Calculated properties

1. Pd₂Ca₂Si (space group Immm), with the lattice vectors of La₂Pd₂Si: SG4 (remark: doubtful) N(E) within ~0.2 eV of EF 0.540 states/eV per atom
2. ZnRh2NiC (space group P4/mmm): r2SCAN meta-GGA N(E) within ~0.2 eV of EF 0.225 states/eV per atom
3. V4CrFe (space group P4/mmm), +2% biaxial strain in the (001) plane: r2SCAN meta-GGA N(E) within ~0.2 eV of EF 0.682 states/eV per atom, strain-induced change in total energy 13.26 meV/atom, mean in-plane stress σ∥ (positive = tensile) 8.334 GPa
4. ZnPtSr₂ (space group P4/mmm): DFT-LDA N(E) within ~0.2 eV of EF 0.567 states/eV per atom, energy relative to the R3m phase 143.6 meV/atom
5. Co₃HoB₂ (space group P6/mmm), +3% uniaxial deformation along [112̄0]: DFT (PBEsol) (remark: doubtful: the cells may be in different spin or electronic states, so their differences needn't come from the stated change) N(E) within ~0.2 eV of EF 1.032 states/eV per atom, spin polarization around the Fermi energy -53.29 %, strain-induced change in total energy -4.246 meV/atom
6. Al₂Cu₃Ta (space group P4/mmm): r2SCAN meta-GGA N(E) within ~0.2 eV of EF 0.288 states/eV per atom, intraband plasma frequency ωp (isotropic average) 5.657 eV, Drude plasma frequency for light polarized in the basal plane 6.336 eV, c-axis Drude plasma frequency 3.965 eV, orientation-averaged ρλ product 12.67 10⁻¹⁶ Ω m², basal-plane ρλ 10.29 10⁻¹⁶ Ω m²
7. Ta2WMoC4 (space group P3m1): r2SCAN meta-GGA N(E) within ~0.2 eV of EF 0.591 states/eV per atom
8. PtV (space group P4/mmm), -2% uniaxial deformation along [001]: PBEsol+D3(BJ)-ATM N(E) within ~0.2 eV of EF 0.675 states/eV per atom, mean Fermi speed 4.570 10⁵ m/s, strain-induced change in total energy 7.452 meV/atom, uniaxial stress (tension positive) -8.299 GPa
9. AgAuCuSbTe4 (space group P222): MGGAC N(E) within ~0.2 eV of EF 0.556 states/eV per atom
10. Hf₃Se₄Te₂ (space group C2/m), (100)-plane biaxial strain: -1.5%: DFT-LDA N(E) within ~0.2 eV of EF 0.166 states/eV per atom
11. PdCu4Sb (space group F-43m): BEEF-vdW N(E) within ~0.2 eV of EF 0.419 states/eV per atom
12. CdZn2As2 (space group R-3m): DFT-LDA N(E) within ~0.2 eV of EF 0.414 states/eV per atom
13. GaPdV (space group P6̄2m): HSE06 hybrid DFT N(E) within ~0.2 eV of EF 0.409 states/eV per atom, spin polarization around the Fermi energy -8.76 %, largest local magnetic moment (spin contribution) 2.255 Bohr magnetons
14. AlRu₇ (space group P6̄m2): vdW-DF2 N(E) within ~0.2 eV of EF 0.947 states/eV per atom
15. CuRhIrSi (space group F4̄3m): HSE06 hybrid DFT N(E) within ~0.2 eV of EF 0.231 states/eV per atom, mean Fermi speed 9.235 10⁵ m/s, G_VRH 98.13 GPa, E_VRH 262.5 GPa, elastic stiffness constant C11 400.3 GPa, elastic stiffness constant C12 204.2 GPa
16. Ge₂S₃Te (space group Pm): HSE06+D3(BJ) N(E) within ~0.2 eV of EF 0.150 states/eV per atom